Computed values

[RPBE ΔSCF on r2SCAN+rVV10 geometries] bare NiSi(010), in the setting Pnma, whose b is the shortest axis, Cl atom (bonded to Si, and to Ni of the surface) of intact adsorbed SiMe3Cl, coverage 0.89 per nm² (remark: its lab check passed, but had no case like this; the thin slab distorts; the surface is metastable, as it has a lower form; at best metastable, as a reacted form is lower): binding energy Eb of the chlorine 2p3/2 level with respect to the Fermi energy after calibration to one experimental line = 199.93 eV
[RPBE ΔSCF on r2SCAN+rVV10 geometries] Ir(111), with a quarter layer of O in fcc hollows (2×2), Cl atom (bonded to Si; one of 2 alike) of intact adsorbed SiH2Cl2, coverage 0.98 per nm² (remark: its lab check passed, but had no case like this; at best metastable, as a reacted form is lower): binding energy Eb of the chlorine 2p3/2 level with respect to the Fermi energy after calibration to one experimental line = 199.74 eV
[HSE06 ΔSCF on r2SCAN+rVV10 geometries] unpassivated silicon (100) in the p(2×2) tilted-dimer structure, Cl atom (bonded to Si of the surface) of the adsorbed product of the step SiMe3Cl → SiMe3* + Cl*, surface coverage 0.85 nm⁻² (remark: its lab check passed, but had no case like this; the product may have lower forms): Cl 2p3/2 BE (vs. E_vac of the adsorbate-free surface, one-point calibration to experiment) = 203.99 eV
[HSE06 ΔSCF on r2SCAN+rVV10 geometries] amorphous InGaZnO4 with 6.9 OH per nm², Cl atom (bonded to Zr; accepting an H bond from O; Cl-Zr 2.59 Å; one of 3 alike) of intact adsorbed ZrCl4, coverage 0.86 per nm² (remark: its lab check passed, but had no case like this; one small patch, and a learned potential made the glass; the surface is metastable, as it has a lower form; a bond of the surface opens): Cl 2p3/2 BE (vs. E_vac of the adsorbate-free surface, one-point calibration to experiment) = 202.67 eV
[PBEsol ΔSCF on r2SCAN+rVV10 geometries] adsorbate-free Cu(111), Cl atom (bonded to Al, and to Cu of the surface) of intact adsorbed AlMe2Cl, surface coverage 1.14 nm⁻² (remark: its lab check passed, but had no case like this): binding energy Eb of the chlorine 2p3/2 level with respect to the Fermi energy after calibration to one experimental line = 198.49 eV
[RPBE ΔSCF on r2SCAN+rVV10 geometries] adsorbate-free Ru(0001), Cl atom (bonded to Mo, and to Ru of the surface; one of 2 alike) of intact adsorbed MoCl5, surface coverage 0.99 nm⁻² (remark: its lab check passed, but had no case like this): binding energy Eb of the chlorine 2p3/2 level with respect to the Fermi energy after calibration to one experimental line = 198.69 eV
[PBEsol ΔSCF on r2SCAN+rVV10 geometries] a-HfO2 functionalized with OH at 6.7 groups/nm², Cl atom (bonded to Mo; one of 2 alike) of intact adsorbed MoOCl4, surface coverage 0.84 nm⁻² (remark: its lab check passed, but had no case like this; one small patch, and a learned potential made the glass; at best metastable, as a reacted form is lower; a bond of the surface opens; less sure, as electrons probably drifted into a level that the hole pulls down): Cl 2p3/2 BE (vs. E_vac of the adsorbate-free surface, one-point calibration to experiment) = 203.26 eV
[r2SCAN ΔSCF on r2SCAN+rVV10 geometries] adsorbate-free Al(111), Cl atom (bonded to Al of the surface) of the adsorbed product of the step MoCl5 → MoCl4* + Cl*, surface coverage 0.91 nm⁻² (remark: its lab check passed, but had no case like this; the product may have lower forms): binding energy Eb of the chlorine 2p3/2 level with respect to the Fermi energy after calibration to one experimental line = 197.98 eV
[r2SCAN ΔSCF on r2SCAN+rVV10 geometries] adsorbate-free Rh(111), Cl atom (bonded to 3 Rh of the surface) of reacted SiCl4 (split into Cl3Si (on Rh) and Cl (on Rh)), surface coverage 1.01 nm⁻² (remark: its lab check passed, but had no case like this; other products may be lower): binding energy Eb of the chlorine 2p3/2 level with respect to the Fermi energy after calibration to one experimental line = 198.63 eV
[PBEsol ΔSCF on r2SCAN+rVV10 geometries] α-cristobalite-type SiO2(101) with a surface fluorine concentration of 4.9 × 10¹⁸ atoms m⁻², Cl atom (bonded to Hf; one of 4 alike) of intact adsorbed HfCl4, surface coverage 0.61 nm⁻² (remark: its lab check passed, but had no case like this): Cl 2p3/2 BE (vs. E_vac of the adsorbate-free surface, one-point calibration to experiment) = 205.31 eV
[PBEsol ΔSCF on r2SCAN+rVV10 geometries] AlN(0001) with a 3:4 ratio of adsorbed F to top-layer Al, Cl atom (in AlCl2; bonded to Al, and to Al of the surface) of reacted AlCl3 (split into AlCl2 (on Al and F) and Cl (on Al)), surface coverage 1.00 nm⁻² (remark: its lab check passed, but had no case like this; the slab has an unscreened polarization field; the slab's own field lowers the top's lines by roughly 0.55 eV against the substrate's; other products may be lower): Cl 2p3/2 BE (vs. E_vac of the adsorbate-free surface, one-point calibration to experiment) = 206.31 eV
[PBEsol ΔSCF on r2SCAN+rVV10 geometries] clean surface of Al2O3 in the amorphous phase, Cl atom (bonded to Al of the surface) of reacted HfCl4 (split into Cl3Hf (on Al and O) and Cl (on Al)), surface coverage 0.90 nm⁻² (remark: its lab check passed, but had no case like this; one small patch, and a learned potential made the glass; other products may be lower): Cl 2p3/2 BE (vs. E_vac of the adsorbate-free surface, one-point calibration to experiment) = 204.27 eV